DFT-r2SCAN run on ThVB4 [Cmmm] finished: ΔH_f = -0.71 eV/atom
DFT-PBE run on AuScSi [P-6m2] finished: crystal density = 8.34 g/cm^3, signed distance to the hull of all other phases (positive above) = -65 meV per atom, cohesive energy E_c = 4.67 eV/atom, N(E_F) = 0.21 per eV per atom
r2SCAN+rVV10 run on HgY2Se4 (02-21) surface [P-3m1] finished: ionization energy = 5.72 eV
DFT-r2SCAN run on Ca3(PO4)2 [R-3m] finished: ΔH_f = -3.12 eV/atom [experiment: Ca3(PO4)2 (phase not stated): formation enthalpy = -4125 kJ/mol (298 K)]
BEEF-vdW run on PaAl4 [I4/mmm], interstitial H finished: binding energy of an extra hydrogen atom to the host lattice = -0.15 eV, effective volume of one added hydrogen atom = 2.4 Å3, change in total cell magnetisation on addition of one hydrogen atom = -1.46 μ_B
r2SCAN+rVV10 run on RuLaKSi [P4/nmm] finished: total magnetic moment per atom = 0.00 μ_B/atom
HSE06, with the vacuum from r2SCAN+rVV10 run on indium oxybromide (001) surface [Pmmn] finished: HSE06 depth of the valence band maximum below the vacuum level = 7.92 eV, HSE06 electron affinity = 4.66 eV
PBEsol run on SiC: 4H-SiC with 1 Al and 2 C added, and 2 Si removed, in charge state −1, structure 1fa812 finished: energy referenced to the starting point = -4.22 eV
r2SCAN+rVV10 run on LuTlS2 [R3m] finished: volume per atom = 24.7 A^3/atom
DFT-r2SCAN run on VBeRbO4 [F-43m] finished: self-trapping energy E_ST of a hole = 0.38 eV, depth of the hole polaron level = 0.99 eV
DFT-PBE run on Cs3Cu4Se4 [P2/m] finished: volume per atom = 28.6 A^3/atom
DFT-r2SCAN run on ReNaN2 [R3m] finished: volume per atom = 10.5 A^3/atom
DFT-r2SCAN run on Th2AlGeTe2 [Immm] finished: total magnetic moment per atom = 0.00 μ_B/atom
r2SCAN+rVV10 run on chalcopyrite silver indium telluride finished: crystal density = 5.93 g/cm^3, signed distance to the hull of all other phases (positive above) = -20 meV per atom, cohesive energy E_c = 3.03 eV/atom [experiment: density = 6.12 g/cm³ (chalcopyrite, X-ray), cohesive energy = 2.68 eV per atom (heat of atomization)]
r2SCAN+rVV10 run on ZrCu2P2 [P-3m1], (01-11) surface finished: γ_surf = 0.98 J/m²
r2SCAN+rVV10 run on Pt3K2 (0001) surface [P-3m1] finished: WF = 2.26 eV